Calculated properties

At the OFR2 level, Al1 C1 Zr2 [R3m, #160] (on the lattice of Ti2AlC) shows a near-Fermi-level density of states (DOS, window half-width ≈ 0.2 eV) of 0.657 states/eV per atom and an average electron speed at the Fermi level of 3.150 10⁵ m/s.
At the r²SCAN+SOC level, Al4 Ga2 La1 [Cmmm, #65] shows a near-Fermi-level density of states (DOS, window half-width ≈ 0.2 eV) of 0.485 states/eV per atom.
According to HSE, Ta2NiAl3 [R-3m] has a near-Fermi-level density of states (DOS, window half-width ≈ 0.2 eV) of 0.308 states/eV per atom.
At the r²SCAN+D4 level, Al1 Cu1 [P6/mmm, #191] (-1.2% uniaxial strain along [1-100]) shows a near-Fermi-level density of states (DOS, window half-width ≈ 0.2 eV) of 0.282 states/eV per atom, a strain energy of 0.768 meV atom⁻¹ and a longitudinal stress in uniaxial tension (+) or compression (−) of -1.458 GPa.
At the HSE level, Sc2 Zn6 Zr1 [P6/mmm, #191] shows a near-Fermi-level density of states (DOS, window half-width ≈ 0.2 eV) of 0.561 states/eV per atom.
At the BEEF-vdW level, Nb1 Re1 Se2 Te2 [P3m1, #156] shows a near-Fermi-level density of states (DOS, window half-width ≈ 0.2 eV) of 0.855 states/eV per atom, a near-EF spin polarization of 3.10 % and a maximum site-projected spin moment of 0.193 Bohr magnetons.
At the HSE level, Al1 La1 [Pm-3m, #221] shows a near-Fermi-level density of states (DOS, window half-width ≈ 0.2 eV) of 0.232 states/eV per atom and an average electron speed at the Fermi level of 6.183 10⁵ m/s.
At the r²SCAN level, ordered Zr0.5Ti0.5NbN2 [Pmmm, #47] shows a near-Fermi-level density of states (DOS, window half-width ≈ 0.2 eV) of 0.450 states/eV per atom.
At the r²SCAN level, Cd3 O5 Sr2 [Immm, #71] (on the lattice of Sr2Zn3O5) shows a near-Fermi-level density of states (DOS, window half-width ≈ 0.2 eV) of 0.078 states/eV per atom.
At the HSE level, Mo4 Ni3 [P6/mmm, #191] shows a near-Fermi-level density of states (DOS, window half-width ≈ 0.2 eV) of 0.759 states/eV per atom.
According to BEEF-vdW, 2H-tantalum(IV) sulfide [P6_3/mmc, #194] has a near-Fermi-level density of states (DOS, window half-width ≈ 0.2 eV) of 0.812 states/eV per atom.
According to PBEsol+SOC, Fe5NiGa2 [I4/mmm] (-3% biaxial strain in the (100) plane) has a near-Fermi-level density of states (DOS, window half-width ≈ 0.2 eV) of 0.753 states/eV per atom, a maximum site-projected spin moment of 2.332 Bohr magnetons and a maximum on-site orbital magnetic moment (absolute value) of 0.062 Bohr magnetons.
At the WC level, Si2 Ta1 V1 [P2/m, #10] shows a near-Fermi-level density of states (DOS, window half-width ≈ 0.2 eV) of 0.627 states/eV per atom and an average electron speed at the Fermi level of 4.929 10⁵ m/s.
At the vdW-DF-C09 level, As1 La1 Mn1 [P4/nmm, #129] shows a near-Fermi-level density of states (DOS, window half-width ≈ 0.2 eV) of 0.756 states/eV per atom, a near-EF spin polarization of -57.69 % and a maximum site-projected spin moment of 1.444 Bohr magnetons.
According to r²SCAN, Ni1 Ta1 [P4/nmm, #129] has a near-Fermi-level density of states (DOS, window half-width ≈ 0.2 eV) of 0.512 states/eV per atom and an average electron speed at the Fermi level of 4.719 10⁵ m/s.
According to r²SCAN, TiTa2Mn3 [P4/mmm] has a near-Fermi-level density of states (DOS, window half-width ≈ 0.2 eV) of 0.496 states/eV per atom, a near-EF spin polarization of -51.33 % and a maximum site-projected spin moment of 0.525 Bohr magnetons.